PBE run on Br2 Co1 Cr1 S2, two-dimensional crystal, -0.5% biaxial strain in its plane (remark: doubtful) finished: work function φ = 5.69 eV
CHGNet 0.3.0 (machine-learned potential) run on WTiO4 (space group Cmmm), +3.6% uniaxial strain along [100] (remark: doubtful: it relaxed to a cell whose proportions differ from the given one's by over 8%) finished: strain energy = 4.384 meV atom⁻¹, σ (uniaxial, tension positive) = 5.449 GPa
SevenNet-0 (machine-learned potential) run on zirconium niobium carbide Zr3NbC4 (space group R-3m, No. 166), -1% biaxial strain in the (0001) plane finished: V/N = 12.6 Å³/atom
MACE-MPA-0 (machine-learned potential) run on Bi5 Pd3 Rh3 Sb1 (space group Cm, No. 8), +1.2% uniaxial strain along [010] finished: strain energy = 0.659 meV atom⁻¹, σ (uniaxial, tension positive) = 0.819 GPa
PBE run on rutile stannic oxide (space group P42/mnm, No. 136), at 12 GPa finished: hole effective mass (harmonic mean over directions) = 1.440 m_0
PBEsol run on nickel vanadium arsenide NiVAs2 (space group Pmn21, No. 31), -0.8% uniaxial strain along [100] finished: lattice parameter a = 3.340 Å, b lattice parameter = 5.552 Å, c-axis lattice parameter = 6.162 Å, mass per unit volume = 7.541 g/cm^3, ⟨dNN⟩ = 2.393 Å, shortest Ni–X distance (X in the first shell) = 2.397 Å
HSE06 run on hafnium titanium tin sulfide Hf2TiSnS8, two-dimensional crystal, +1.6% biaxial strain in its plane finished: conduction band minimum below the vacuum level = 5.52 eV
PBE run on potassium scandium titanium oxide KScTi2O6 (space group Amm2, No. 38) finished: hole effective mass (harmonic mean over directions) = 1.729 m_0